Simulation summary

Q: What does r2SCAN give for Sr4MgIn3 (space group R-3m)?
A: The E_f is -0.43 eV/atom.

Q: What does r2SCAN+rVV10 give for hexagonal sodium tin antimonide NaSnSb (space group P63mc)?
A: The E_f is -0.31 eV/atom.

Task: estimate the r2SCAN+U result for orthorhombic strontium zirconium vanadium oxide Sr2ZrVO6 (space group Pnma).
Answer: E_f -3.29 eV/atom

Q: What does r2SCAN give for orthorhombic platinum boride Pt4B (space group Ccce)?
A: The E_f is -0.11 eV/atom.

Q: What does r2SCAN+rVV10 give for rhombohedral francium ytterbium selenide FrYbSe2 (space group R-3m)?
A: The E_f is -1.77 eV/atom.

Q: What does r2SCAN+rVV10 give for monoclinic potassium sodium lead sulfide KNaPbS2 (space group C2/m)?
A: The E_f is -0.97 eV/atom.

Q: What does r2SCAN give for Sr2Au5Ga3 (space group P-4m2)?
A: The E_f is -0.57 eV/atom.

Q: What does r2SCAN give for orthorhombic Mg-Ag compound Mg3Ag (space group Pmmn)?
A: The E_f is -0.11 eV/atom.